DFT results

Calculations on the aqueous equilibrium [HfCl(H2O)7]³⁺ + Cl⁻ ⇌ [HfCl2(H2O)5]²⁺ + 2 H2O with r2SCAN-D4/SMD//B3LYP-D4 with no outer waters (remark: the same calculation in ωB97M-V/SMD missed its lab check; the method's mean absolute error on like measurements is 8.8 log units) yield a log K for binding at 25 °C of 8.9.

Calculations on the aqueous equilibrium [Cu(C2H8N2)(H2O)3]²⁺ + C2H8N2 ⇌ [Cu(C2H8N2)2(H2O)2]²⁺ + H2O (ligand, in any protonation state: ethylenediamine) with ωB97M-V/SMD//B3LYP-D4 with no outer waters (remark: this method missed its lab check; the method's mean absolute error on like measurements is 8.1 log units) yield a log K for binding at 25 °C of 15.0 and a standard-state reaction Gibbs free energy (25 °C) of -85.5 kJ/mol.

With DLPNO-CCSD(T)/CBS//B3LYP-D4 plus ωB97M-V/SMD solvation with no outer waters, we obtain for [Co(H2O)6]³⁺(aq) + C2H7NO(aq) ⇌ [Co(C2H7NO)(H2O)4]³⁺(aq) + 2 H2O (ligand, in any protonation state: ethanolamine) (remark: the same calculation in ωB97M-V/SMD missed its lab check; the method's mean absolute error on like measurements is 9.5 log units) a log K for binding at 25 °C of 18.6.

With ωB97M-V/SMD//B3LYP-D4 with 12 explicit outer waters plus a DLPNO-CCSD(T) correction found without them, we obtain for the aqueous equilibrium [SnCl(H2O)3]⁺ + Cl⁻ ⇌ [SnCl2(H2O)2] + H2O (remark: the same calculation in ωB97M-V/SMD missed its lab check; the method's mean absolute error on like measurements is 2.3 log units) a log K for binding at 25 °C of -0.1.

With ωB97M-V/SMD//B3LYP-D4 with 12 explicit outer waters, we obtain for the aqueous equilibrium [Pd(H2O)4]²⁺ + C2H2N3⁻ ⇌ [Pd(C2H3N3)(OH)(H2O)2]⁺ + H2O (ligand, in any protonation state: 1,2,4-triazole) (remark: this method missed its lab check; the method's mean absolute error on like measurements is 1.8 log units; a structure keeps a stray imaginary mode) a log K for binding at 25 °C of 13.8 and a standard-state reaction Gibbs free energy (25 °C) of -78.8 kJ/mol.

With PBE0-D3(BJ)/SMD//B3LYP-D4 with 12 explicit outer waters, we obtain for the reaction [Ga(NH3)2(H2O)4]³⁺ + NH3 ⇌ [Ga(NH3)3(H2O)3]³⁺ + H2O in aqueous solution (remark: the same calculation in ωB97M-V/SMD missed its lab check; the method's mean absolute error on like measurements is 2.2 log units) a log K for binding at 25 °C of 3.7.

Calculations on the aqueous complexation reaction [Au(H2O)4]³⁺ + SO4²⁻ = [Au(HSO4)(OH)(H2O)2]⁺ + H2O (ligand, in any protonation state: sulfate) with ωB97M-V/C-PCM//B3LYP-D4 with no outer waters (remark: the same calculation in ωB97M-V/SMD missed its lab check) yield a log K for binding at 25 °C of 50.5.

With r2SCAN-D4/SMD//B3LYP-D4 with 12 explicit outer waters, we obtain for the aqueous equilibrium [Al(C6H4O2)(H2O)4]⁺ + C6H4O2²⁻ ⇌ [Al(C6H4O2)2(H2O)2]⁻ + 2 H2O (ligand, in any protonation state: catecholate) (remark: the same calculation in ωB97M-V/SMD missed its lab check; the method's mean absolute error on like measurements is 1.9 log units) a log K for binding at 25 °C of 13.7.

Calculations on the conversion of [Ni(H2O)6]²⁺ to the neutral complex [Ni(SO3)(H2O)5] in aqueous solution by uptake of SO3²⁻ and loss of H2O (ligand, in any protonation state: sulfite) with r2SCAN-D4/SMD//B3LYP-D4 with no outer waters (remark: the same calculation in ωB97M-V/SMD missed its lab check; the method's mean absolute error on like measurements is 8.8 log units) yield a log K for binding at 25 °C of 18.8.

With ωB97M-V/SMD//B3LYP-D4 with no outer waters, we obtain for [Cd(H2O)7]²⁺ + C2H6O7P2²⁻ = [Cd(C2H6O7P2)(H2O)4] + 3 H2O (aqueous) (ligand, in any protonation state: 1-hydroxyethane-1,1-diphosphonate) (remark: this method missed its lab check; the method's mean absolute error on like measurements is 8.1 log units) a log K for binding at 25 °C of 14.3 and a standard-state reaction Gibbs free energy (25 °C) of -81.4 kJ/mol.

Calculations on the aqueous equilibrium [Cu(H2O)6]²⁺ + C7H3NO4²⁻ ⇌ [Cu(C7H3NO4)(H2O)2] + 4 H2O (ligand, in any protonation state: dipicolinate) with ωB97M-V/SMD//B3LYP-D4 with 12 explicit outer waters (remark: this method missed its lab check; the method's mean absolute error on like measurements is 1.8 log units; a structure keeps a stray imaginary mode) yield a log K for binding at 25 °C of 13.5 and a standard-state reaction Gibbs free energy (25 °C) of -76.8 kJ/mol.

With ωB97M-V/SMD//B3LYP-D4 with 12 explicit outer waters, we obtain for the aqueous equilibrium [Fe(H2O)6]²⁺ + CH2N5⁻ ⇌ [Fe(CH2N5)(H2O)5]⁺ + H2O (ligand, in any protonation state: 5-aminotetrazolate) (remark: this method missed its lab check; the method's mean absolute error on like measurements is 1.8 log units) a log K for binding at 25 °C of 3.7 and a standard-state reaction Gibbs free energy (25 °C) of -21.0 kJ/mol.

Calculations on the aqueous-phase complex formation equilibrium [Al(H2O)6]³⁺ + NO2⁻ ⇄ [Al(NO2)(H2O)5]²⁺ + H2O (ligand, in any protonation state: nitrite) with DLPNO-CCSD(T)/CBS//B3LYP-D4 plus ωB97M-V/SMD solvation with no outer waters (remark: the same calculation in ωB97M-V/SMD missed its lab check; the method's mean absolute error on like measurements is 9.5 log units) yield a log K for binding at 25 °C of 7.9.

With ωB97M-V/SMD//B3LYP-D4 with no outer waters, we obtain for aqueous complex formation ([Cu(H2O)6]^2+ + C2H2N3^- = [Cu(C2H2N3)(H2O)5]^+ + H2O) (ligand, in any protonation state: 1,2,4-triazole) (remark: this method missed its lab check; the method's mean absolute error on like measurements is 8.1 log units) a log K for binding at 25 °C of 12.8 and a standard-state reaction Gibbs free energy (25 °C) of -72.9 kJ/mol.

Calculations on the aqueous equilibrium [TiF(H2O)5]³⁺ + F⁻ ⇌ [TiF2(H2O)4]²⁺ + H2O with ωB97M-V/SMD//B3LYP-D4 with 12 explicit outer waters plus a DLPNO-CCSD(T) correction found without them (remark: the same calculation in ωB97M-V/SMD missed its lab check; the method's mean absolute error on like measurements is 2.3 log units) yield a log K for binding at 25 °C of 13.0.

Calculations on the aqueous-phase complex formation equilibrium [In(H2O)6]³⁺ + CH2N5⁻ ⇄ [In(CH3N5)(OH)(H2O)4]²⁺ + H2O (ligand, in any protonation state: 5-aminotetrazolate) with LC-ωPBE-D3(BJ)/SMD//B3LYP-D4 with no outer waters (remark: the same calculation in ωB97M-V/SMD missed its lab check; the method's mean absolute error on like measurements is 8.8 log units) yield a log K for binding at 25 °C of 13.8.